Computed values

Formula  Symmetry  Theory  Modulus of rigidity (G) [GPa]  E [GPa]
Ra3Sc4O9  R-3m, #166  r²SCAN  63  164